europium bismuth antimonide (EuBiSb) in Cmcm, No. 63 by r2SCAN+rVV10 → magnitude of CQ(Bi) 698 MHz, highest NQR transition frequency for Bi 116 MHz, main component Vzz of the EFG tensor at Sb -38.4 ×10²¹ V/m², (Vxx − Vyy)/Vzz at the Sb site 0.39, magnitude of CQ(Sb) 505 MHz, highest NQR transition frequency for Sb 147 MHz